r²SCAN+rVV10 gives Hf0.5Zr0.5O2 (polar orthorhombic, No. 29) doped with Al and Ta on 12.5% and 12.5% of the cation sites respectively (stress-free, one quasi-random Hf12Zr12Al4Ta4O64 cell, uniform polarization reversal with oxygen crossing the cation planes, through Pbcm) (remark: this method missed its lab check; real films switch at far lower fields) an intrinsic coercive field from the path's steepest slope (forward) of 17.4 MV/cm and an intrinsic coercive field from the path's steepest slope (backward) of 18.2 MV/cm.

r²SCAN predicts that wurtzite-type AlN with indium substituted on 16.7% of the cation sites ((0001) film at +2% biaxial strain, one quasi-random Al40In8N48 cell, uniform polarization reversal through the layered hexagonal structure) (remark: the same calculation in r2SCAN+rVV10 missed its lab check; real films switch at far lower fields) has an intrinsic coercive field from the path's steepest slope (forward) of 32.2 MV/cm and an intrinsic coercive field from the path's steepest slope (backward) of 32.1 MV/cm.

DFT-LDA predicts that GaN (wurtzite), Ca content 16.7% and Ti content 16.7% of cation sites (stress-free, one quasi-random Ga32Ca8Ti8N48 cell, uniform polarization reversal through the layered hexagonal structure) (remark: the same calculation in r2SCAN+rVV10 missed its lab check; real films switch at far lower fields) has an intrinsic coercive field from the path's steepest slope (forward) of 24.4 MV/cm and an intrinsic coercive field from the path's steepest slope (backward) of 24.4 MV/cm.

DFT-LDA predicts that polar Pca2₁ Hf0.5Zr0.5O2 containing Gd on 6.25% of cation sites together with compensating O-site vacancies on 1.56% of O sites ((111) film at +1% biaxial strain, one quasi-random Hf15Zr15Gd2O63 cell, uniform polarization reversal with oxygen crossing the cation planes, through Pbcm) (remark: the same calculation in r2SCAN+rVV10 missed its lab check; real films switch at far lower fields) has an intrinsic coercive field from the path's steepest slope (forward) of 19.0 MV/cm and an intrinsic coercive field from the path's steepest slope (backward) of 17.9 MV/cm.

GGA-PBEsol predicts that polar Pca2₁ Hf0.5Zr0.5O2 containing Fe on 6.25% of cation sites together with compensating O-site vacancies on 1.56% of O sites (stress-free, one quasi-random Hf15Zr15Fe2O63 cell, uniform polarization reversal through the tetragonal structure) (remark: the same calculation in r2SCAN+rVV10 missed its lab check; the tetragonal structure is distorted; real films switch at far lower fields) has an intrinsic coercive field from the path's steepest slope (forward) of 11.5 MV/cm and an intrinsic coercive field from the path's steepest slope (backward) of 10.6 MV/cm.

DFT-LDA gives wurtzite AlN doped with Sc (41.7% of all cation sites), with the dopants restricted to alternating c-planes (stress-free, Al28Sc20N48 cell, uniform polarization reversal through the layered hexagonal structure) (remark: the same calculation in r2SCAN+rVV10 missed its lab check; real films switch at far lower fields) an intrinsic coercive field from the path's steepest slope (forward) of 8.5 MV/cm and an intrinsic coercive field from the path's steepest slope (backward) of 8.5 MV/cm.

DFT-LDA predicts that AlN (wurtzite), Zn content 8.33% and Si content 8.33% of cation sites ((0001) film at -1% biaxial strain, one quasi-random Al40Zn4Si4N48 cell, uniform polarization reversal through the layered hexagonal structure) (remark: the same calculation in r2SCAN+rVV10 missed its lab check; real films switch at far lower fields) has an intrinsic coercive field from the path's steepest slope (forward) of 41.1 MV/cm and an intrinsic coercive field from the path's steepest slope (backward) of 42.0 MV/cm.

r²SCAN gives Pca2_1 HfO2:Si (6.25% of cation sites) with the dopants placed in successive adjacent cation planes perpendicular to the polar phase's c axis (stress-free, Hf30Si2O64 cell, uniform polarization reversal through the tetragonal structure) (remark: the same calculation in r2SCAN+rVV10 missed its lab check; the tetragonal structure is distorted; real films switch at far lower fields) an intrinsic coercive field from the path's steepest slope (forward) of 13.1 MV/cm and an intrinsic coercive field from the path's steepest slope (backward) of 12.4 MV/cm.

DFT-LDA gives Ge-doped wurtzite AlN with Ge on 18.8% of cation sites and charge-compensating vacancies on 6.25% of cation sites (stress-free, one quasi-random Al36Ge9N48 cell, uniform polarization reversal through the layered hexagonal structure) (remark: the same calculation in r2SCAN+rVV10 missed its lab check; real films switch at far lower fields) an intrinsic coercive field from the path's steepest slope (forward) of 25.6 MV/cm and an intrinsic coercive field from the path's steepest slope (backward) of 24.8 MV/cm.

DFT-LDA predicts that polar Pca2₁ Hf0.5Zr0.5O2 containing Y on 6.25% of cation sites together with compensating O-site vacancies on 1.56% of O sites ((111) film at -1% biaxial strain, one quasi-random Hf15Zr15Y2O63 cell, uniform polarization reversal with oxygen crossing the cation planes, through Pbcm) (remark: the same calculation in r2SCAN+rVV10 missed its lab check; real films switch at far lower fields) has an intrinsic coercive field from the path's steepest slope (forward) of 17.6 MV/cm and an intrinsic coercive field from the path's steepest slope (backward) of 16.5 MV/cm.

DFT-LDA gives polar orthorhombic (Pca21) Hf0.5Zr0.5O2 ((111) film at 0% biaxial strain, one quasi-random Hf16Zr16O64 cell, uniform polarization reversal through the tetragonal structure) (remark: the same calculation in r2SCAN+rVV10 missed its lab check; real films switch at far lower fields) an intrinsic coercive field from the path's steepest slope (forward) of 14.8 MV/cm and an intrinsic coercive field from the path's steepest slope (backward) of 15.0 MV/cm.

DFT-LDA gives polar Pca2₁ HfO2 containing Sr on 3.12% of cation sites together with compensating O-site vacancies on 1.56% of O sites ((001) film at -3% biaxial strain, one quasi-random Hf31SrO63 cell, uniform polarization reversal through the tetragonal structure) (remark: the same calculation in r2SCAN+rVV10 missed its lab check; real films switch at far lower fields) an intrinsic coercive field from the path's steepest slope (forward) of 14.3 MV/cm and an intrinsic coercive field from the path's steepest slope (backward) of 8.5 MV/cm.

GGA-PBEsol gives polar orthorhombic (Pca21) ZrO2 with La on 3.12% of the cation sites, Y on 3.12% of the cation sites and compensating vacancies on 1.56% of the O sites (stress-free, one quasi-random Zr30LaYO63 cell, uniform polarization reversal with the polar and spacer layers swapping roles) (remark: the same calculation in r2SCAN+rVV10 missed its lab check; real films switch at far lower fields) an intrinsic coercive field from the path's steepest slope (forward) of 7.7 MV/cm and an intrinsic coercive field from the path's steepest slope (backward) of 6.5 MV/cm.

DFT-LDA gives wurtzite ZnO with Ca on 50% of the cation sites (stress-free, one quasi-random Zn24Ca24O48 cell, uniform polarization reversal through the layered hexagonal structure) (remark: the same calculation in r2SCAN+rVV10 missed its lab check; real films switch at far lower fields) an intrinsic coercive field from the path's steepest slope (forward) of 5.1 MV/cm and an intrinsic coercive field from the path's steepest slope (backward) of 4.2 MV/cm.

DFT-LDA predicts that Sc,F-codoped polar orthorhombic HfO2 (Pca2₁) with Sc on 12.5% of cation sites and F on 6.25% of anion sites (stress-free, one quasi-random Hf28Sc4O60F4 cell, uniform polarization reversal through the tetragonal structure) (remark: the same calculation in r2SCAN+rVV10 missed its lab check; the tetragonal structure is distorted; real films switch at far lower fields) has an intrinsic coercive field from the path's steepest slope (forward) of 21.6 MV/cm and an intrinsic coercive field from the path's steepest slope (backward) of 19.3 MV/cm.

GGA-PBEsol predicts that polar Pca2₁ ZrO2 containing Gd on 6.25% of cation sites together with compensating O-site vacancies on 1.56% of O sites ((001) film at +1% biaxial strain, one quasi-random Zr30Gd2O63 cell, uniform polarization reversal through the tetragonal structure) (remark: the same calculation in r2SCAN+rVV10 missed its lab check; real films switch at far lower fields) has an intrinsic coercive field from the path's steepest slope (forward) of 6.4 MV/cm and an intrinsic coercive field from the path's steepest slope (backward) of 5.0 MV/cm.

GGA-PBEsol predicts that polar orthorhombic (Pca21) ZrO2 with Ba on 3.12% of the cation sites and compensating vacancies on 1.56% of the O sites ((111) film at -2% biaxial strain, one quasi-random Zr31BaO63 cell, uniform polarization reversal with oxygen crossing the cation planes, through Pbcm) (remark: the same calculation in r2SCAN+rVV10 missed its lab check; real films switch at far lower fields) has an intrinsic coercive field from the path's steepest slope (forward) of 14.2 MV/cm and an intrinsic coercive field from the path's steepest slope (backward) of 16.7 MV/cm.

GGA-PBEsol gives polar orthorhombic (Pca21) ZrO2 with Ca on 3.12% of the cation sites and Ta on 6.25% of the cation sites (stress-free, one quasi-random Zr29Ta2CaO64 cell, uniform polarization reversal through the tetragonal structure) (remark: the same calculation in r2SCAN+rVV10 missed its lab check; real films switch at far lower fields) an intrinsic coercive field from the path's steepest slope (forward) of 11.1 MV/cm and an intrinsic coercive field from the path's steepest slope (backward) of 11.2 MV/cm.

GGA-PBEsol predicts that wurtzite AlN with In on 33.3% of the cation sites ((0001) film at +3% biaxial strain, one quasi-random Al32In16N48 cell, uniform polarization reversal through the layered hexagonal structure) (remark: the same calculation in r2SCAN+rVV10 missed its lab check; real films switch at far lower fields) has an intrinsic coercive field from the path's steepest slope (forward) of 26.0 MV/cm and an intrinsic coercive field from the path's steepest slope (backward) of 26.6 MV/cm.

r²SCAN+rVV10 gives polar orthorhombic (Pca21) HfO2 with Ce on 37.5% of the cation sites (stress-free, one quasi-random Hf20Ce12O64 cell, uniform polarization reversal with oxygen crossing the cation planes, through Pbcm) (remark: this method missed its lab check; the polar phase is strongly distorted; real films switch at far lower fields) an intrinsic coercive field from the path's steepest slope (forward) of 12.6 MV/cm and an intrinsic coercive field from the path's steepest slope (backward) of 13.2 MV/cm.

r²SCAN+rVV10 gives wurtzite Al0.67Sc0.33N co-doped with Ca on 4.17% of cation sites and O on 4.17% of anion sites (stress-free, one quasi-random Al30Sc16Ca2N46O2 cell, uniform polarization reversal through the layered hexagonal structure) (remark: this method missed its lab check; real films switch at far lower fields) an intrinsic coercive field from the path's steepest slope (forward) of 12.1 MV/cm and an intrinsic coercive field from the path's steepest slope (backward) of 13.2 MV/cm.

DFT-LDA gives GaN (wurtzite), Zn content 8.33% and Zr content 8.33% of cation sites (stress-free, one quasi-random Ga40Zn4Zr4N48 cell, uniform polarization reversal through the layered hexagonal structure) (remark: the same calculation in r2SCAN+rVV10 missed its lab check; real films switch at far lower fields) an intrinsic coercive field from the path's steepest slope (forward) of 31.0 MV/cm and an intrinsic coercive field from the path's steepest slope (backward) of 30.5 MV/cm.

r²SCAN+rVV10 predicts that polar orthorhombic (Pca21) Hf0.5Zr0.5O2 with Ce on 6.25% of the cation sites ((111) film at 0% biaxial strain, one quasi-random Hf15Zr15Ce2O64 cell, uniform polarization reversal with the polar and spacer layers swapping roles) (remark: this method missed its lab check; real films switch at far lower fields) has an intrinsic coercive field from the path's steepest slope (forward) of 12.4 MV/cm and an intrinsic coercive field from the path's steepest slope (backward) of 12.3 MV/cm.

r²SCAN predicts that polar orthorhombic (Pca21) Hf0.5Zr0.5O2 with Ca on 6.25% of the cation sites and compensating vacancies on 3.12% of the O sites (stress-free, one quasi-random Hf15Zr15Ca2O62 cell, uniform polarization reversal with the polar and spacer layers swapping roles) (remark: the same calculation in r2SCAN+rVV10 missed its lab check; real films switch at far lower fields) has an intrinsic coercive field from the path's steepest slope (forward) of 8.0 MV/cm and an intrinsic coercive field from the path's steepest slope (backward) of 4.0 MV/cm.

r²SCAN+rVV10 predicts that wurtzite-type AlN with scandium substituted on 8.33% of the cation sites ((0001) film at -3% biaxial strain, one quasi-random Al44Sc4N48 cell, uniform polarization reversal through the layered hexagonal structure) (remark: this method missed its lab check; real films switch at far lower fields) has an intrinsic coercive field from the path's steepest slope (forward) of 49.3 MV/cm and an intrinsic coercive field from the path's steepest slope (backward) of 49.3 MV/cm.

DFT-LDA predicts that polar orthorhombic (Pca21) Hf0.5Zr0.5O2 with Si on 6.25% of the cation sites ((111) film at -1% biaxial strain, one quasi-random Hf15Zr15Si2O64 cell, uniform polarization reversal with oxygen crossing the cation planes, through Pbcm) (remark: the same calculation in r2SCAN+rVV10 missed its lab check; real films switch at far lower fields) has an intrinsic coercive field from the path's steepest slope (forward) of 19.0 MV/cm and an intrinsic coercive field from the path's steepest slope (backward) of 22.3 MV/cm.

r²SCAN predicts that polar Pca2₁ ZrO2 containing Al on 6.25% of cation sites together with compensating O-site vacancies on 1.56% of O sites ((111) film at -1% biaxial strain, one quasi-random Zr30Al2O63 cell, uniform polarization reversal with oxygen crossing the cation planes, through Pbcm) (remark: the same calculation in r2SCAN+rVV10 missed its lab check; the polar phase is strongly distorted; real films switch at far lower fields) has an intrinsic coercive field from the path's steepest slope (forward) of 16.8 MV/cm and an intrinsic coercive field from the path's steepest slope (backward) of 13.2 MV/cm.

DFT-LDA predicts that HfO2 (polar orthorhombic, No. 29) doped with Al and Ta on 3.12% and 3.12% of the cation sites respectively (stress-free, one quasi-random Hf30AlTaO64 cell, uniform polarization reversal with oxygen crossing the cation planes, through Pbcm) (remark: the same calculation in r2SCAN+rVV10 missed its lab check; real films switch at far lower fields) has an intrinsic coercive field from the path's steepest slope (forward) of 17.4 MV/cm and an intrinsic coercive field from the path's steepest slope (backward) of 16.5 MV/cm.

DFT-LDA predicts that polar Pca2₁ Hf0.5Zr0.5O2 containing Er on 6.25% of cation sites together with compensating O-site vacancies on 1.56% of O sites (stress-free, one quasi-random Hf15Zr15Er2O63 cell, uniform polarization reversal through the tetragonal structure) (remark: the same calculation in r2SCAN+rVV10 missed its lab check; real films switch at far lower fields) has an intrinsic coercive field from the path's steepest slope (forward) of 9.6 MV/cm and an intrinsic coercive field from the path's steepest slope (backward) of 8.4 MV/cm.

GGA-PBEsol predicts that polar orthorhombic (Pca21) HfO2 with La on 3.12% of the cation sites, Gd on 3.12% of the cation sites and compensating vacancies on 1.56% of the O sites (stress-free, one quasi-random Hf30LaGdO63 cell, uniform polarization reversal through the tetragonal structure) (remark: the same calculation in r2SCAN+rVV10 missed its lab check; the tetragonal structure is distorted; real films switch at far lower fields) has an intrinsic coercive field from the path's steepest slope (forward) of 16.4 MV/cm and an intrinsic coercive field from the path's steepest slope (backward) of 12.1 MV/cm.

r²SCAN gives polar orthorhombic (Pca21) ZrO2 with Ti on 6.25% of the cation sites ((111) film at +2% biaxial strain, one quasi-random Zr30Ti2O64 cell, uniform polarization reversal through the tetragonal structure) (remark: the same calculation in r2SCAN+rVV10 missed its lab check; real films switch at far lower fields) an intrinsic coercive field from the path's steepest slope (forward) of 8.0 MV/cm and an intrinsic coercive field from the path's steepest slope (backward) of 7.0 MV/cm.

GGA-PBEsol predicts that polar Pca2₁ ZrO2 containing Cr on 12.5% of cation sites together with compensating O-site vacancies on 3.12% of O sites (stress-free, one quasi-random Zr28Cr4O62 cell, uniform polarization reversal through the tetragonal structure) (remark: the same calculation in r2SCAN+rVV10 missed its lab check; the tetragonal structure is distorted; real films switch at far lower fields) has an intrinsic coercive field from the path's steepest slope (forward) of 30.3 MV/cm and an intrinsic coercive field from the path's steepest slope (backward) of 26.6 MV/cm.